Simulation summary

vdW-DF3-opt2 run on Na2TcF6 in P-3m1 (remark: doubtful: it includes the strain energy of another functional's geometry) finished: E_form = -2.37 eV per atom
PET-OMAD-S (machine-learned potential) run on Rb2HCl in No. 123 finished: average volume per atom = 32.3 Å³ per atom
DSH run on Pb2ZrO4 in I4/mmm, on the lattice of Ba2ZrO4 finished: calculated minimum direct band gap = 3.087 eV
HLE17 run on NaSrSbCl6 in No. 149 (remark: doubtful) finished: CBM effective mass = 1.93 m₀
r2SCAN run on Ni3Au2Zn3 in P-4m2, +1.5% uniaxial strain along [001] finished: lattice parameter a = 3.731 angstrom, cell length c = 7.639 angstrom, crystal density = 11.97 g/cm³, ⟨d_NN⟩ = 2.628 angstrom, smallest first-neighbour distance of gold = 2.623 angstrom, maximum distance from Au to its first-shell neighbors = 2.717 angstrom
LDA run on CdCoF5 in No. 71, antiferromagnetic order between adjacent (001) planes (remark: doubtful: it includes the strain energy of another functional's geometry) finished: energy relative to the ferromagnetically initialized state = -14.61 meV per Co atom
r2SCAN run on WPtGe in No. 62 finished: Voigt-Reuss-Hill Poisson ratio ν_VRH = 0.370, longitudinal acoustic velocity (polycrystalline average) = 4.516 km s⁻¹, transverse acoustic velocity v_T in polycrystalline form = 2.053 km s⁻¹, elastic Debye temperature θ_D = 278.1 K
CHGNet 0.3.0 (machine-learned potential) run on BaVAs2O8 in No. 12 finished: Hill shear modulus = 23.57 GPa, VRH-averaged elastic modulus E = 59.84 GPa, Voigt-Reuss-Hill Poisson ratio ν_VRH = 0.270, longitudinal acoustic velocity (polycrystalline average) = 4.191 km s⁻¹, transverse acoustic velocity v_T in polycrystalline form = 2.354 km s⁻¹, elastic Debye temperature θ_D = 315.1 K